Computed values

trigonal B2NP (P3m1) | GFN1-xTB (tight binding) (remark: without LO-TO splitting) | highest-frequency Γ mode without LO–TO splitting 938 cm-1
orthorhombic TiAl2 (Cmmm) | MEAM (force field) (remark: without LO-TO splitting) | highest-frequency Γ mode without LO–TO splitting 376 cm-1
monoclinic SnGeSi2O8 (P2/m) | SevenNet-0 (machine-learned potential) (remark: without LO-TO splitting) | highest-frequency Γ mode without LO–TO splitting 870 cm-1
LaHo3N4 (Pm-3m) | SevenNet-l3i5 (machine-learned potential) (remark: without LO-TO splitting) | highest-frequency Γ mode without LO–TO splitting 420 cm-1